Simulation summary

Compound; Symmetry; Method; Remark; Result; expt.
TaN (101̄0) (P6̄2m) deposited on ScAl₃N₄ (010) [wurtzite (11-20)]; -; r2SCAN+rVV10; -; "minimum distance across the interface d_min 1.91 angstrom; interface dipole Δ 1.15 eV"; -
Sc₄C₃ (110) deposited on SiC (110) (F4̄3m); -; r2SCAN+rVV10 with HSE06 band edges; -; "VBM of Sc₄C₃ relative to SiC 1.28 eV; CBM of Sc₄C₃ relative to SiC 0.0204 eV"; -
Zr (101̄1) deposited on cubic CdS (110); -; r2SCAN+rVV10; this method failed a lab check: work of separation; work of separation 2.92 J/m^2; -
Ru (0001) deposited on MgSe (100), fit 2; -; r2SCAN+rVV10; -; "minimum distance across the interface d_min 2.65 angstrom; interface dipole Δ 1.94 eV"; -
P63/mmc AuSn(10-10) on I4/mmm Sr2TiO4(110); -; r2SCAN+rVV10 with HSE06 band edges; this method failed a lab check: a barrier's change between two metals on one substrate; "n-SBH 0.179 eV; p-SBH 3.36 eV"; -
RbTbSe₂ (101̄4) deposited on tetragonal BaTiO₃ (210); -; r2SCAN+rVV10; -; "work of separation 1.33 J/m^2; minimum distance across the interface d_min 2.32 angstrom; interface dipole Δ 0.190 eV"; -
PtS₂/MoₓW₁₋ₓSe₂ (x = 0.25) van der Waals heterostructure; -; HSE06 with r2SCAN's spin-orbit shift; -; "calculated bandgap of Mo₀.₂₅W₀.₇₅Se₂ 1.74 eV; calculated bandgap of PtS₂ 2.62 eV"; -
ML TiS₃/PtTe₂ interface; -; r2SCAN+rVV10 with HSE06 band edges; this method failed a lab check: a barrier's change between two contacts, against spectra; "n-SBH 0.295 eV; p-SBH 0.820 eV"; -
Sn (110) deposited on Ba₂PCl (0001); -; r2SCAN+rVV10; -; "minimum distance across the interface d_min 3.10 angstrom; interface dipole Δ 0.506 eV"; -
Fe₂B (101) deposited on LiI (100); -; r2SCAN+rVV10; this method failed a lab check: work of separation; work of separation 0.579 J/m^2; -
Au on CdS(0001); -; r2SCAN with HSE06 band edges; "this method failed a lab check: a barrier's change between two contacts on one III–V crystal; this method failed a lab check: a barrier's change between two nitrides or other such compounds on Si or Ge"; "n-SBH 0.853 eV; p-SBH 1.31 eV"; Au on CdS: Schottky barrier for electrons 0.78 eV (298 K, vacuum-cleaved surface, photoresponse)
Sc₂TaPd₉; P4/mmm; DFT-r2SCAN; -; atomic volume 15.5 Å^3/atom; -
LiSiSe₂; P1̄; DFT-r2SCAN; -; formation energy per atom -0.86 eV/atom; -
GaAs (110) deposited on ScAl₃N₄ (010) [wurtzite (11-20)]; -; r2SCAN+rVV10; -; "work of separation 1.07 J/m^2; minimum distance across the interface d_min 1.91 angstrom; interface dipole Δ 1.21 eV"; -
PtSeTe on MoSTe; -; HSE06 with r2SCAN's spin-orbit shift; -; "calculated bandgap of MoSTe 1.49 eV; calculated bandgap of PtSeTe 1.13 eV"; -
TaIr₃ (110)/B₆P (011̄2) contact; -; r2SCAN+rVV10 with HSE06 band edges; this method failed a lab check: a barrier's change between two metals on one substrate; "n-SBH 1.44 eV; p-SBH 1.76 eV"; -